Task: estimate the HSE06 with spin–orbit coupling result for electron transport in AgGeBO4 (space group I-4, no. 82).
Answer: maximum power factor divided by relaxation time at 300 K 2.7 ×10¹⁰ W/(m K² s), maximum power factor divided by relaxation time at 600 K 7.4 ×10¹⁰ W/(m K² s) and maximum power factor divided by relaxation time at 900 K 13 ×10¹⁰ W/(m K² s)

Q: What does r2SCAN with spin–orbit coupling give for Sr2MgAsP (space group Cmc2_1, no. 36)?
A: The S (undoped, 900 K) is -380 μV/K.